Simulation summary

Sr3ZnBi2O9 (P-3m1) by r²SCAN -> DOS near EF (about ±0.4 eV) 0.211 states/eV per atom
cubic PdSe2 by HSE06+D3(BJ) -> DOS near EF (about ±0.4 eV) 0.418 states/eV per atom, energy relative to the 1T phase 30.23 meV/atom
Al6N3P2As (Pmm2), P = 16 GPa by TPSS -> DOS near EF (about ±0.4 eV) 0.108 states/eV per atom
Hf8Ru3Au (P4/mmm) by r²SCAN -> DOS near EF (about ±0.4 eV) 0.791 states/eV per atom, Voigt–Reuss–Hill shear modulus 78.18 GPa, Hill Young's modulus EH 200.2 GPa, elastic stiffness coefficient c11 290.4 GPa, elastic stiffness coefficient c13 105.3 GPa, elastic stiffness coefficient c33 223.6 GPa